## amorphous InGaZnO4 (cooled at 3 K/ps), Zn atom (bonded to 4 O at 1.87 to 2.10 Å), defect-free, quenched sample 1
r²SCAN with semicore states results
remark: such values missed their lab check; a learned potential made the glass
C_Q (e²qQ/h) of ⁶⁷Zn: 24.7 MHz